First-principles data

When CsAl(SeO4)2 (P-3) is calculated with DFT (r2SCAN), the formation energy is -1.51 eV/atom.
We ran hybrid DFT (HSE06) on NaLiTe (P4/nmm) and found that its calculated band gap is 3.12 eV.
When LiC2H (P2_1/m) is calculated with r2SCAN+rVV10, the formation energy is 0.27 eV/atom.
When Na2Ta2O5F2 (Ima2) is calculated with hybrid DFT (HSE06), the calculated band gap is 4.78 eV.